crystal; symmetry; method; average Bader volume of Sr [Å^3]; average Bader volume of Ag [Å^3]; average Bader volume of Zn [Å^3]
intermetallic Sr₃AgZn₃; #12; r2SCAN meta-GGA; 23.2; 30.4; 32.9